Simulation summary

r²SCAN+rVV10 run on bare (0001)-oriented ruthenium surface, surface Ru atom (bonded to 9 Ru, and to 2 C and Ru of the adsorbate; 0.2 Å above the adsorbate-free surface's top heavy atom) beside reacted RuCp2 (split into C10H9Ru (on Ru) and H (on Ru)), adsorbate coverage of 0.99 per nm² (remark: other products may be lower) finished: shortest Ru-Ru bond distance = 2.70 Å, length of the longest ruthenium–ruthenium bond = 2.76 Å, surface–adsorbate Ru–C bond length = 2.16 Å, ruthenium–ruthenium bond length to the adsorbed species = 2.77 Å